Simulation summary

Formula  Symmetry  Functional  Result
GdZnSn  P6_3/mmc, No. 194  r2SCAN meta-GGA  theoretical density 8.00 g/cm³; energy relative to the most stable decomposition products -68 meV per atom; cohesive energy per atom 3.58 eV per atom; N(EF) 0.15 per eV per atom
SrZn2O3  Immm, No. 71  r2SCAN meta-GGA  ΔHf -2.06 eV per atom
TbTi2N  Cmmm, No. 65  r2SCAN meta-GGA  K0 111 GPa
α-RbN3  -  r2SCAN meta-GGA  r2SCAN electronic dielectric constant 2.46
ordered Ba0.5Sr0.5O(100) surface  Fd-3m, No. 227  r2SCAN meta-GGA  E_surf 0.47 J m-2
Ba2CuO2Cl  R-3m, No. 166  r2SCAN+rVV10  magnetization M 0.00 μ_B/atom
Rb2Pb2Te3  C2/c, No. 15  r2SCAN+rVV10  calculated minimum direct band gap 0.92 eV
Cs2Al2O(PO4)2  P-1, No. 2  HSE06 hybrid DFT  calculated minimum direct band gap 6.93 eV